Calculated properties

With DFT-LDA, we obtain for a Sb dopant on a Si site (site 5 of 5) in Si₄C in I4̄m2 (doped with 2.5% antimony) a density of states within about 0.4 eV of the Fermi level of 0.108 states/eV per atom.
Calculations on the neutral C vacancy in alpha-Ti₃C₂Si (48-atom simulation cell) with GGA-PBEsol yield a density of states within about 0.4 eV of the Fermi level of 0.344 states/eV per atom.
With GGA-PBEsol, we obtain for Ti₃CN₂ in P3̄m1 a density of states within about 0.4 eV of the Fermi level of 0.373 states/eV per atom.
Calculations on the neutral H interstitial in ordered WGe₀.₅Si₁.₅ in Cmmm (24-atom simulation cell) with r2SCAN+D3(BJ)+SOC yield a density of states within about 0.4 eV of the Fermi level of 0.147 states/eV per atom.
With GGA-PBEsol, we obtain for an Y dopant on a Hf site (site 1 of 2) in Hf₂NbTi₅Si₈ (hafnium niobium titanium silicide) in Pmm2 (1/4 substitution) a density of states within about 0.4 eV of the Fermi level of 0.579 states/eV per atom.
With GGA-PBE, we obtain for Ti₂NbCN₂ in Immm a density of states within about 0.4 eV of the Fermi level of 0.366 states/eV per atom.
Calculations on a Bi dopant on a Te site (next to 3 Ta) in ScTaSe₂Te₂ in P3m1 (doped with 12.5% bismuth) with PBE+D3(BJ) yield a density of states within about 0.4 eV of the Fermi level of 0.506 states/eV per atom.
With SCAN, we obtain for ordered NbAs₀.₅P₀.₅ in Imm2 a density of states within about 0.4 eV of the Fermi level of 0.236 states/eV per atom.
Calculations on ordered Sn₀.₂₅Ge₀.₃₇₅Si₀.₃₇₅ in P1 with r2SCAN meta-GGA yield a density of states within about 0.4 eV of the Fermi level of 0.039 states/eV per atom.
With GGA-PBEsol, we obtain for the neutral N vacancy (site 2 of 2) in Nb₄CN₃ in Fmm2 (24-atom simulation cell) a density of states within about 0.4 eV of the Fermi level of 0.341 states/eV per atom.
With WC, we obtain for the neutral Ni vacancy in LuNi₂Si₂ (lutetium nickel silicide) in I4/mmm ((001)-oriented, in-plane biaxial strain of -1%, supercell size 25 atoms) a density of states within about 0.4 eV of the Fermi level of 0.581 states/eV per atom.
Calculations on TaMo3S6Se2 in Imm2 with optB88-vdW (remark: doubtful) yield a density of states within about 0.4 eV of the Fermi level of 0.242 states/eV per atom.